Computed values

Within PBE, InLi3O2 (Cmme) (remark: doubtful: it includes the strain energy of another functional's geometry) is found to have a formation energy of -1.29 eV/atom.
Within LDA, Sn5CdO6 (P4mm) is found to have a formation energy of -1.26 eV/atom.
Within PBE+D3(BJ), Cd2SeTe (R3m) is found to have a formation energy of -0.34 eV/atom.
BaPd2Bi2 (P4/mmm) was studied in WC (remark: doubtful: it includes the strain energy of another functional's geometry), where its formation energy equals -0.51 eV/atom.
KLiTa2O6 (R3) was studied in PBE, where its formation energy equals -2.65 eV/atom.
Within LDA, ε-CoSi is found to have a formation energy of -0.65 eV/atom. In experiments on it, the formation enthalpy is -100.4 kJ/mol (298 K).
ZrGeO4 (I-4m2) was studied in MACE-MPA-0+D3(BJ) (machine-learned potential), where its formation energy equals -2.59 eV/atom.
Ge3Ga2Te6 (R3m) was studied in MS2 (remark: doubtful: it includes the strain energy of another functional's geometry), where its formation energy equals -0.12 eV/atom.